| compound | case | theory | remark | total IR intensity of their stretching modes after the reaction step (electric field normal to the surface) [km/mol] |
|---|---|---|---|---|
| (11$\bar{2}$0)-oriented 4H-SiC with hydrogen surface termination outside the reaction site | those unreacted C-H bonds that were held in place (7 per cell) around the step SiH4(g) → SiH3* + H* (at two bonded surface atoms (bare Si and bare C)), lateral cell size 1.1 nm² | finite-field PBEsol | not checked against measurements; the product may have lower forms; each bond is taken as a local mode | 1 |